DFT results

an NbOI2-type monolayer of ZrOF2, relaxed from a polar start by r2SCAN meta-GGA (remark: the same calculation in r2SCAN+rVV10 missed its lab check; it has no polar well) → metal off-centering along the M–O chain direction 0.000 angstrom